DFT results

* B-Ta<sub>2</sub>O<sub>5</sub>, Ir<sub>Ta</sub>: r²SCAN Bader charge of the Ir atom in charge state -2 1.66 e
* alpha-quartz SiO<sub>2</sub>, Ir<sub>Si</sub>: r²SCAN (remark: this charge state isn't settled) Bader charge of the Ir atom in charge state -3 0.37 e
* Ir substituting for Mo in free-standing monolayer 2H-MoSe<sub>2</sub>: HSE (remark: such sites, shapes and spins missed their lab check) q<sub>Bader</sub>(Ir), charge state -2 0.02 e
* 2H-WS<sub>2</sub> [P6<sub>3</sub>/mmc], Ir<sub>W</sub>: r2SCAN+rVV10 Bader charge of the Ir atom in charge state +1 0.38 e, Bader charge of the Ir atom in charge state 0 0.30 e, Bader charge of the Ir atom in charge state -1 0.27 e